DFT results

[HSE06 on r²SCAN geometries] low-density amorphous InGaZnO4 (5.24 g/cm³), O atom (bonded to 1 In, 1 Ga and 1 Zn; 3.03 Å from the defect) at interstitial H (charge -1; as H on metal; nearest metals Zn at 1.8 Å, In at 1.9 Å, In at 2.8 Å, Ga at 2.8 Å and In at 3.1 Å) (remark: such values missed their lab check; a learned potential made the glass; usually not the lowest form at this charge): ¹⁷O quadrupole coupling constant (C_Q) = 4.47 MHz